DFT results

According to hybrid DFT (HSE06), an O vacancy near the interface of Si4O5N2 on Si(001) (0.8 Å into the amorphous Si4O5N2 from interface 1, total charge 0, reaction: among the atoms of Si-Si + HF, a step that breaks F-H and forms Si-F and Si-H) (remark: one path at one site in one model; an end point may not be fully relaxed; may include a change elsewhere in the stack; the products have a lower arrangement; not checked against measurements) has an energy of the final state relative to the neutral site alone and HF in the gas of -2.55 eV.